Simulation summary

Compound & Symmetry & System & Functional & Remark & Result \\
\hline
ordered Ba0.75Ca0.25 & P-6m2, No. 187 & - & LDA & - & volume 48.7 Å³/atom \\
Ru7Nb & Cmm2, No. 35 & - & GGA-PBEsol & without LO-TO splitting & top optical phonon 254 cm-1 \\
BiAlS3 & P21/m & - & PBE0 & - & calculated band gap 2.78 eV \\
Cd2SSe & I41/amd & -1.5% biaxial strain in the (001) plane & HSE & - & calculated band gap 0.58 eV \\
Cu2InPSe4 & I-42m, No. 121 & - & PET-MAD-S 1.6+D3(BJ) (machine-learned potential) & doubtful: the cell is unstable against strain in DFT & elastic constant C11 70.87 GPa; elastic constant C12 53.38 GPa; elastic constant C13 54.04 GPa; elastic constant C33 71.21 GPa; elastic constant C44 -37.58 GPa \\
CsCaP & P4/nmm & +0.5% biaxial strain in the (001) plane & optB88-vdW & - & volume 34.5 Å³/atom \\
SnHf2 & Cmmm, No. 65 & - & RPA@r2SCAN & - & energy of formation -0.33 eV/atom \\
In2SSe2 & I41md, No. 109 & - & SevenNet-l3i5 (machine-learned potential) & - & volume 35.4 Å³/atom \\
Ga3W & Pmm2, No. 25 & - & MACE-MPA-0 (machine-learned potential) & - & volume 15.7 Å³/atom \\
CrNb2CN2 & Pm, No. 6 & - & r²SCAN & - & density 7.577 g/cm³; mean distance to the nearest neighbour 2.151 Å; mean distance from Cr to its 6 nearest neighbours 2.127 Å \\
ordered Rb0.75Li0.25I2 & Cm, No. 8 & - & PET-OMAD-S (machine-learned potential) & - & volume 45.1 Å³/atom \\
Li4NBr & R-3m, No. 166 & - & r²SCAN & - & energy of formation -0.96 eV/atom \\